Simulation summary

[r2SCAN] α-quartz silica, H interstitial adjacent to a missing Si atom (H(i)–V(Si)), charge -1: net atomic charge from Bader analysis for one O atom 4.0 Å from the center of the defect = -1.62 e